Calculated properties

r2SCAN meta-GGA gives hexagonal Ta6FeGa2 [P-62m, #189] a reflectance at 450 nm of 51 %, a reflectance at 550 nm of 53 %, a reflectance at 633 nm of 56 % and a reflectance at 650 nm of 57 %.